a bilayer of ZrSSe (S-Zr-Se from the bottom) sliding from AbC AbC to AbC BcA stacking (stacking order: bottom → top, anions: uppercase) was studied in r2SCAN+rVV10 (remark: not checked against measurements), where its ΔE_slide out of AbC BcA stacking equals 4.08 meV per unit cell and its interlayer shear strength τ_s out of AbC AbC stacking equals 432 MPa.
The recoil ejection of WF from the surface of clean W(110) surface after addition of 4.7 F/nm² (recoil of 11.75 eV along the outward normal given to the entire WF group with the ligands it shares with neighbours, 10 W–W, 1 W–F and 1 F–W surface bonds, W 1.52 Å beneath the top atom, cell area 0.85 nm², 0 K, one trajectory) was studied in r2SCAN molecular dynamics, where its E_kin,⊥(WF) at t = 16.11 fs equals 10.47 eV, its E_kin,⊥(WF) at t = 33.52 fs equals 8.29 eV, its E_kin,⊥(WF) at t = 51.32 fs equals 6.57 eV, its E_kin,⊥(WF) at t = 74.58 fs equals 4.64 eV, its E_kin,⊥(WF) at t = 98.11 fs equals 3.21 eV and its E_kin,⊥(WF) at t = 132.54 fs equals 1.89 eV.
P replacing O in β-Ga₂O₃ in C2/m (3-fold Ga-coordinated O site, mean distance 1.91 Å, total magnetic moment 0 μB for q = +1 and 1 μB for q = 0, metastable configuration for q = +1) was studied in r2SCAN (remark: one charge is never the lowest (negative U)), where its ΔQ in the one-dimensional configuration coordinate diagram (+1/0) equals 5.59 amu^½ Å and its largest shift in atomic position between the relaxed +1 and 0 charge states equals 0.87 Å.
Within HSE06, a Si dangling bond (backed by two O and one Si) near the interface of SiO2 on Si(110) (1.4 Å into the amorphous SiO2 from interface 1, total charge 0, reaction: Si• + NH3 → Si-NH2 + H) (remark: one path at one site in one model; the bonds that change differ from those named; the released atom ends up bonded, not free; only one step of a longer route, starting from an intermediate; not checked against measurements) is found to have a reverse reaction barrier of 0.50 eV.
Within ωB97X-D3(BJ), the metathesis reaction WBr₅ + AlH(CH₃)₂ → WHBr₄ + Al(CH₃)₂Br in the gas phase is found to have a distance between the newly bonded W and H atoms in the first product of 1.67 Å, a first-product Mayer bond order for the newly created W–H bond of 0.91, a Hirshfeld atomic charge of tungsten in product 1 of 0.38 e, an Al-Br distance (new bond, second product) of 2.27 Å, a second-product Mayer bond order for the newly created Al–Br bond of 1.12 and a Hirshfeld charge on Al in the second product of 0.55 e.
Within DD-r2SCAN, Mg replacing Zr neighboring Sc replacing Zr in monoclinic ZrO₂ (most stable geometry for each charge state) (remark: the pair may not be bound; not checked against measurements) is found to have a lowest principal elastic dipole moment at charge -3 and E_F = E_v (positive sign: defect expands the lattice) of -3.5 eV, an intermediate principal double-force moment of the defect (elastic dipole, positive = expansive), charge -3, Fermi level at the top of the valence band of -0.9 eV and a maximum principal elastic dipole, charge -3, E_F − E_VBM = 0 (positive for expansion) of 11.6 eV.
Within r2SCAN molecular dynamics, the recoil ejection of InF from the surface of amorphous InGaZnO₄ after 0.9 per nm² O-to-2 F replacements on the bare surface (kick along the outward normal to the group InF as a whole with ligands that it shared with its neighbours, which has 3 In-O and 1 F-Ga bonds to the surface and whose In lies 1.10 Å below the highest atom, 1.16 nm² cell at 0 K, one trajectory after a recoil of 13.1 eV) (remark: a learned potential made the glass) is found to have an E_kin,⊥(InF) at t = 132.43 fs of 1.22 eV and an E_kin,⊥(InF) at t = 174.42 fs of 0.74 eV.
An In atom (neighbours O at 2.07, 2.13, 2.14, 2.18, 2.22 and 2.45 Å; nearest metal Ga at 2.99 Å) in amorphous In-Ga mixed oxide with a molar In-to-Ga ratio of 1:1 (non-defective cell, melt-quench realization 7) was studied in HSE06 ΔSCF on r2SCAN geometries (remark: not checked against measurements; a learned potential made the glass), where its In 3d BE shift vs. mean In BE of the defect-free film equals -0.20 eV.
the gas-phase protolysis Ti(CH3O)3Cl + CH3OH → Ti(CH3O)4 + HCl was studied in PBE0-D3(BJ)//ωB97X-D3(BJ) (remark: the same calculation in ωB97M-V missed its lab check on transition metals' reaction enthalpies), where its enthalpy change from reactants to products at 298 K equals 35.5 kJ/mol.
Within r2SCAN on r2SCAN+rVV10 geometries, an F atom (bonded to Si of the surface) of reacted NF3 (split into FN (on Ge and Si), F (on Si) and F (on Ge)) on clean p(2×2)-reconstructed Si₀.₅Ge₀.₅(100) surface with asymmetric dimers (surface coverage 0.82 nm⁻²) (remark: one random arrangement of the alloy; other products may be lower) is found to have a F Bader charge (ground state) of -0.85 e, a F Bader charge (core-hole state, incl. hole charge) of -0.05 e and a gain in QTAIM electron population of the adsorbate due to the core hole (exaggerates the charge transfer) of 0.20.
Within r2SCAN, a substitutional As dopant neighboring a substitutional B dopant in α-Ge (at the measured lattice, charge 0, C3v symmetry, local vibrational mode: the highest of 2, 2-fold degenerate) is found to have an isotopic shift Δν in the harmonic approximation (¹⁰B relative to ¹¹B at the B atom of the defect) of 24.4 cm⁻¹.
Within ωB97M-V/SMD//B3LYP-D4 with no outer waters, the aqueous equilibrium [WO3(OH)]⁻ + C6H5NO2 ⇌ [WO2(C6H4NO2)(OH)2]⁻ (ligand, in any protonation state: picolinate) (remark: not checked against measurements, and ωB97M-V/SMD's mean absolute error on binding constants is 9.3 log units) is found to have a log_10 K (25 °C) of 4.6 and a ΔG°_rxn(25 °C) of -26.1 kJ/mol.
Within r2SCAN, a Zn atom (bonded to 4 O; 3.19 Å from the defect) at an O vacancy (charge +2; the missing O was bonded to 5 Zn; nearest metals Zn at 2.3 Å, Zn at 2.3 Å, Zn at 2.4 Å, Zn at 2.6 Å and Zn at 2.7 Å) in amorphous Ga-Zn oxide (Ga:Zn = 1:5) (remark: not checked against measurements; a learned potential made the glass; includes a lasting rearrangement of the glass; without the cell's charged background, about 0.2 eV higher per unit of positive charge; with the core hole its sign may differ) is found to have an initial-state ΔBE(Zn 1s) vs. the Zn mean in the defect-free film of -0.26 eV and an initial-state contribution to the Zn 1s binding energy shift, referenced to the same atom with no defect present of 0.19 eV.
Within RPBE//r2SCAN+rVV10, the reaction GeH4(g) + H* → GeH3* + H2(g) (exchange with a surface group; the molecule's H atom bonds to the surface group's H atom, and the rest of the molecule stays on the surface) at a surface N atom on InN(0001̄):H (H on 3 of every 4 surface atoms, 1.30 nm² slab cell) (remark: not checked against measurements; the saddle covers only part of the step) is found to have a surface reaction barrier from the adsorbed reactant, E_act of 1.30 eV, an energy of the transition state above the separated reactants of 1.40 eV, a reverse barrier height with respect to the products in their adsorbed state of 0.81 eV and an energetic span of the reaction path, desorption included (largest rise from any state to a later one) of 1.40 eV.
O replacing As neighboring Sn replacing Ga in zinc-blende GaAs (charge +1, spin 1/2, about C3v symmetry, nucleus: Ga with 1 O at 2.03 Å and 3 As at 2.44 to 2.51 Å, 3.82 Å from the atom with the most spin, mean of 3 alike) was studied in HSE06 (remark: this charge is never the stable one; the isotropic part lacks core polarization), where its gallium-69 hyperfine parameter along the principal axis of weakest coupling equals -6.51 MHz, its ⁶⁹Ga principal hyperfine coupling constant (second largest in magnitude) equals -11.8 MHz and its largest-magnitude principal value of the ⁶⁹Ga hyperfine tensor equals -12.4 MHz.
the decomposition of Ti(CH₃)Cl₃* into Ti(CH₃)Cl₂* and Cl* over Si-terminated C54 TiSi₂(111) with N(CH₃)₂ preadsorbed at 3.7 × 10¹⁴ cm⁻² (supercell area of 1.36 nm²) was studied in RPBE//rev-vdW-DF2 (remark: the barrier may be far too high, as the path may not begin at the reactant's lowest pose; the saddle has no imaginary mode on a rigid slab; the surface itself rearranges; the layer rearranges into a higher form than its reference, and a lower one may exist), where its barrier height from the adsorbed reactant to the transition state equals 3.29 eV and its transition-state level on the energy profile, with the gas-phase reactant as zero equals 3.36 eV.